First-principles data

free-standing HfO$_{2}$ slab (parent phase: polar orthorhombic Pca21, orientation: (001), cation layers: 6), polar axis c, 1×2 cell, with 2 × (OH⁻ added on the positive face and H⁺ added on the negative face), doped with 1 N for O and 1 F for O per 52 Å² cell, dopants in the outermost cation layer at the polarization's positive face; r²SCAN+rVV10 (remark: not checked against measurements; includes a lasting rearrangement of the host; sensitive to the arrangement of H); E$_{vac}$ offset change vs. undoped film (P+ face minus P− face): -0.57 eV